First-principles data

PBEsol gives Ba2Mg2P2O [I4/mmm] a frequency of the lowest Γ-point optical mode (negative values denote imaginary frequencies) of 74.60 cm^-1.
rVV10 predicts that PbO (lead monoxide) [Pnma] (remark: without LO-TO splitting) has a highest optical phonon frequency at Γ of 470 cm^-1.
PBEsol predicts that Co2HfSi2 [I4/mmm] ((100)-plane biaxial strain: +0.75%) (remark: without LO-TO splitting) has a highest optical phonon frequency at Γ of 522 cm^-1.
r2SCAN+D3(BJ) gives ZrAs2O6F2 [P-3m1] (P = 6 GPa) (remark: doubtful: two programs disagree under rVV10) a frequency of the lowest Γ-point optical mode (negative values denote imaginary frequencies) of 67.74 cm^-1.
r2SCAN+D3(BJ) predicts that GaAlTeS [P3m1] has a lattice constant a of 3.836 angstrom, a lattice parameter c of 8.141 angstrom, a crystal density of 4.104 g/cc, a mean nearest-neighbour distance of 2.457 angstrom, a distance from sulfur to the closest atom in its first coordination shell of 2.384 angstrom and a maximum first-shell S–neighbour separation r_max of 2.384 angstrom.
PBEsol gives LuIn2S4 [Imma] a compression modulus of 61 GPa.
PBEsol gives BaAuIn [P-6m2] an orientation-averaged ρλ product of 15.81 10⁻¹⁶ Ω m², a (ρλ)_ab of 16.75 10⁻¹⁶ Ω m², a product of resistivity and electron mean free path along the c direction of 14.22 10⁻¹⁶ Ω m², a Voigt-Reuss-Hill Poisson ratio ν_VRH of 0.349, a longitudinal sound velocity v_l (polycrystalline) of 2.694 km/s and a transverse acoustic velocity v_T in polycrystalline form of 1.298 km/s.
SevenNet-0 (machine-learned potential) gives In3Al2P2Sb3 [R3m] (-3% biaxial strain in the (0001) plane) a frequency of the lowest Γ-point optical mode (negative values denote imaginary frequencies) of 24.40 cm^-1.
r2SCAN+rVV10 predicts that Ta2WMoSe8 [P3m1] has a frequency of the lowest Γ-point optical mode (negative values denote imaginary frequencies) of 13.49 cm^-1.
PBEsol gives SrCaSb4 [P-1] ((001)-plane biaxial strain: -1%) a frequency of the lowest Γ-point optical mode (negative values denote imaginary frequencies) of 41.01 cm^-1.
PBEsol gives Ag2GaBO4 [I-4] (-0.75% biaxial strain in the (001) plane) a volume of 11.1 Å³ per atom.
PET-OMat-S (machine-learned potential) gives Nb2GaC MAX phase [P63/mmc] a frequency of the lowest Γ-point optical mode (negative values denote imaginary frequencies) of 79.08 cm^-1.
vdW-DF predicts that MgCd2Hg2Se5 [I-4m2] (-3.6% axial strain along [110] at fixed cross-section) has an E(ε) − E(0) of 6.504 meV atom⁻¹ and a uniaxial tensile stress (negative in compression) of -1.863 GPa.
r2SCAN gives Nb3Pt4 [I4/mmm] a frequency of the lowest Γ-point optical mode (negative values denote imaginary frequencies) of 61.13 cm^-1.
r2SCAN predicts that Zr4Cu [I4/mmm] (on the lattice of Zr4Ag) has a mean nearest-neighbour distance of 3.023 angstrom and a mean bond length between the Cu site and its 12 nearest neighbours of 3.002 angstrom.
OFR2 predicts that Ba2SrZr3O9 [P3m1] (remark: doubtful) has a theoretical electronic band gap of 3.32 eV.
DD-RSH-CAM gives Li4TeSeS4 [C2/m] a theoretical electronic band gap of 1.74 eV.
SCAN+rVV10 gives RhZnSn [F-43m] a volume of 18.3 Å³ per atom.
r2SCAN gives ZnPdCu2 [P4/mmm] a crystal density of 9.721 g/cc, a mean nearest-neighbour distance of 2.598 angstrom, a mean separation ⟨d⟩ between palladium and its 8 closest neighbors of 2.617 angstrom and a mean separation ⟨d⟩ between zinc and its 8 closest neighbors of 2.617 angstrom.
GAM gives CsAsSTe [R3m] a frequency of the lowest Γ-point optical mode (negative values denote imaginary frequencies) of -100.7 cm^-1.
r2SCAN gives CaAlNbIr2 [I-4m2] a volume of 19.3 Å³ per atom.
GFN1-xTB (tight binding) predicts that InGa5P5Sb [P3m1] ((0001)-plane biaxial strain: -1.2%) (remark: without LO-TO splitting) has a highest optical phonon frequency at Γ of 371 cm^-1.
GAM predicts that BaSr5SSe3Te2 [Cm] has a formation energy of -1.59 eV/atom.
r2SCAN gives LiSr2CuBi2 [P-6m2] a volume of 28.4 Å³ per atom.